First-principles data

LAK on r2SCAN geometries predicts that an In atom (bonded to 5 O at 2.06 to 2.23 Å) in low-density a-InGaZnO₄ (ρ = 5.24 g/cm³) (non-defective cell, melt-quench realization 1) (remark: such values missed their lab check, which had only other elements; a learned potential made the glass) has a C_Q (e²qQ/h) of ¹¹⁵In of 199 MHz.